Calculated properties

LaGaOS2 (space group Pca21); r²SCAN; orientationally averaged effective hole mass (harmonic average) 0.711 m_e
Sr3Lu4O9 (space group R3); BLYP; orientationally averaged effective hole mass (harmonic average) 1.290 m_e
Cu2CdTiS2Se2 (space group Fmm2); LDA (remark: doubtful); orientationally averaged effective hole mass (harmonic average) 0.883 m_e
K2PtTe2 (space group Cmc21); r²SCAN+D3(BJ)-ATM (remark: doubtful); orientationally averaged effective hole mass (harmonic average) 1.646 m_e
RbLi2Sb (space group R3m); WC; orientationally averaged effective hole mass (harmonic average) 0.406 m_e
MgHgTe2 (space group Pmn2_1); r²SCAN; orientationally averaged effective hole mass (harmonic average) 0.431 m_e
Rb2CN2 (space group C2/m); MS0 (remark: doubtful); orientationally averaged effective hole mass (harmonic average) 2.666 m_e
Li3Ag2AuAt6 (space group P31m); GGA-PBEsol; orientationally averaged effective hole mass (harmonic average) 0.257 m_e; VRH shear modulus G 4.28 GPa; isotropic Young's modulus in the Voigt–Reuss–Hill (VRH) scheme 12.01 GPa; maximum phonon frequency at Γ (simulation cell) 289.6 cm-1; formation energy referenced to the P3m1 phases of LiAgAt2 and LiAuAt2 2.421 meV per atom; Poisson's ratio (Hill) 0.403